Calculated properties

SrGeS3 (space group Pm-3m) / LDA / volume 21 Å³ per atom
Zr15Ru (space group Pm-3m) / PET-OMat-S (machine-learned potential) / volume 22 Å³ per atom
Ba4NiP (space group P2/m), on the lattice of Ba4PtP / SG4 / density of states within about 0.2 eV of the Fermi level 0.694 states/eV per atom
LiSc2BiO6 (space group R3), biaxial ε∥ = -2.25%, (0001) plane / HISS / calculated smallest direct gap 4.932 eV / hole mass (harmonic mean over directions) 1.747 m_e